Ru(0001), with a full layer of H in fcc hollows, C atom (bonded to 2 H, N and C) of intact adsorbed BuNH2, coverage 0.99 per nm² by r²SCAN ΔSCF on r²SCAN+rVV10 geometries (remark: not checked against measurements) → initial-state part of the C 1s shift (relative to C bonded to 2 H, N and C in gaseous BuNH2, after adding the adsorbate-free surface's work function) 1.54 eV
dehydrated amorphous SiO2 surface exposing strained silicon atoms and bearing 1.4 free OH groups per square nanometer, C atom (bonded to 3 H and C) of intact adsorbed MeCHO, 0.69 nm⁻² coverage by r²SCAN ΔSCF on r²SCAN+rVV10 geometries (remark: not checked against measurements; one small patch, and a learned potential made the glass; the surface is metastable, as it has a lower form; at best metastable, as a reacted form is lower) → initial-state part of the C 1s shift (relative to C bonded to 3 H and C in gaseous MeCHO) 1.48 eV
clean TiN(100), C atom (bonded to 3 H and C; one of 3 alike) of intact adsorbed AlEt3, 0.86 nm⁻² coverage by r²SCAN ΔSCF on r²SCAN+rVV10 geometries (remark: not checked against measurements) → initial-state part of the C 1s shift (relative to C bonded to 3 H and C in gaseous AlEt3, after adding the adsorbate-free surface's work function) -0.13 eV
clean Mo(110), C atom (bonded to 3 H and Si; one of 3 alike) of intact adsorbed SiMe3(OEt), 0.89 nm⁻² coverage by r²SCAN ΔSCF on r²SCAN+rVV10 geometries (remark: not checked against measurements) → initial-state part of the C 1s shift (relative to C bonded to 3 H and Si in gaseous SiMe3(OEt), after adding the adsorbate-free surface's work function) 1.65 eV